Calculated properties

HSE06 hybrid DFT gives Ti on the Hf site complexed with interstitial O (Ti(Hf)–O(i)) in m-hafnium dioxide (charge -1, spin 1/2, about C1 symmetry, nucleus: Hf with 8 O at 2.06 to 2.31 Å, 2.18 Å from the atom with the most spin) (remark: this charge is never the stable one) a spin-up minus spin-down electron count in the atom's Voronoi cell of -0.013 electrons, a net s-electron spin within the atom's projector augmented-wave sphere of -0.001 electrons, a p-projected spin magnetization within the atom's PAW sphere of -0.001 electrons and an atomic d spin population ρ_d (PAW sphere) of -0.012 electrons.
PBEsol on HSE06 geometries predicts that N on the P site complexed with S on the P site (N(P)–S(P)) in zinc-blende gallium(III) phosphide (charge 0, spin 1/2, about Cs symmetry, nucleus: P with 4 Ga at 2.35 to 2.43 Å, 2.43 Å from the atom with the most spin, mean of 2 alike) (remark: this charge is never the stable one) has a spin-up minus spin-down electron count in the atom's Voronoi cell of 0.039 electrons.